Computed values

Rb2K2I (P-3m1) | r²SCAN+rVV10 | largest principal plasma frequency 3.44 eV | ratio of the second-smallest to the smallest plasma frequency 8.0
NaAl5Ge (Amm2) | r²SCAN+rVV10 | largest principal plasma frequency 6.95 eV | range of the plasma energy ħω_p over all directions (highest minus lowest) 3.78 eV
ThC₂ (C2) | r²SCAN+rVV10 | largest principal plasma frequency 5.77 eV | range of the plasma energy ħω_p over all directions (highest minus lowest) 3.93 eV
Y₅Ru₂ (C2/c) | r²SCAN+rVV10 | largest principal plasma frequency 1.95 eV | range of the plasma energy ħω_p over all directions (highest minus lowest) 0.39 eV
LaRh₃Ga₂ (P6/mmm) | r²SCAN+rVV10 | largest principal plasma frequency 8.09 eV | range of the plasma energy ħω_p over all directions (highest minus lowest) 4.71 eV
LiSrGe₂ (Pnma) | r²SCAN+rVV10 | largest principal plasma frequency 3.74 eV | range of the plasma energy ħω_p over all directions (highest minus lowest) 1.90 eV
Sr₇Tl₆Br₂ (Fm-3m) | r²SCAN+rVV10 | largest principal plasma frequency 2.11 eV | range of the plasma energy ħω_p over all directions (highest minus lowest) 0.00 eV
In10Pb3Te3 (P4/mmm) | r²SCAN+rVV10 | largest principal plasma frequency 6.24 eV | range of the plasma energy ħω_p over all directions (highest minus lowest) 3.99 eV
1T-IrTe₂ | r²SCAN+rVV10 | largest principal plasma frequency 5.47 eV | in-plane averaged ωp 5.47 eV
HfIn₂SiTe (P4/nmm) | r²SCAN+rVV10 | largest principal plasma frequency 5.36 eV | range of the plasma energy ħω_p over all directions (highest minus lowest) 2.96 eV
Bi₂Ni₉S₈ (P4/mmm) | r²SCAN+rVV10 | largest principal plasma frequency 2.34 eV | range of the plasma energy ħω_p over all directions (highest minus lowest) 0.31 eV
Sr₂Nb₅O₉ (P4/mmm) | r²SCAN+rVV10 | largest principal plasma frequency 3.69 eV | range of the plasma energy ħω_p over all directions (highest minus lowest) 2.32 eV
Rb₂BaAu₃Sb₃ (P6₃/mcm) | r²SCAN+rVV10 | largest principal plasma frequency 4.30 eV | range of the plasma energy ħω_p over all directions (highest minus lowest) 3.84 eV
La6Ge3I5 (C2/m) | r²SCAN+rVV10 | largest principal plasma frequency 2.21 eV | ratio of the second-smallest to the smallest plasma frequency 2.6
Ta₂S (P4/nmm) | r²SCAN+rVV10 | largest principal plasma frequency 3.81 eV | range of the plasma energy ħω_p over all directions (highest minus lowest) 1.19 eV
Li₅Pd₂ (P4/mbm) | r²SCAN+rVV10 | largest principal plasma frequency 7.84 eV | range of the plasma energy ħω_p over all directions (highest minus lowest) 4.28 eV
Ti₂Mo₃Si₃ (Fmm2) | r²SCAN+rVV10 | largest principal plasma frequency 2.49 eV
CaN₂ (I4/mmm) | r²SCAN+rVV10 | largest principal plasma frequency 1.82 eV | range of the plasma energy ħω_p over all directions (highest minus lowest) 0.93 eV
Ni₄Bi₁₃I₆ (Immm) | r²SCAN+rVV10 | largest principal plasma frequency 4.01 eV | range of the plasma energy ħω_p over all directions (highest minus lowest) 3.59 eV
KCu₄P₂ (Cmmm) | r²SCAN+rVV10 | largest principal plasma frequency 5.49 eV | range of the plasma energy ħω_p over all directions (highest minus lowest) 2.11 eV
Pd₅AgSe (P4/mmm) | r²SCAN+rVV10 | largest principal plasma frequency 5.41 eV | range of the plasma energy ħω_p over all directions (highest minus lowest) 1.16 eV
Mg₂Al₂PbC₂ (P-3m1) | r²SCAN+rVV10 | largest principal plasma frequency 6.26 eV | range of the plasma energy ħω_p over all directions (highest minus lowest) 5.25 eV
Rb₃In₈ (I4/mmm) | r²SCAN+rVV10 | largest principal plasma frequency 4.54 eV | range of the plasma energy ħω_p over all directions (highest minus lowest) 2.66 eV
tetragonal PdBi₂ | r²SCAN+rVV10 | largest principal plasma frequency 6.82 eV | range of the plasma energy ħω_p over all directions (highest minus lowest) 1.15 eV
NiPd₂Te₆ (P-3m1) | r²SCAN+rVV10 | largest principal plasma frequency 4.87 eV | in-plane averaged ωp 4.87 eV
CsAu2Zn (R-3m) | r²SCAN+rVV10 | largest principal plasma frequency 5.57 eV | range of the plasma energy ħω_p over all directions (highest minus lowest) 4.06 eV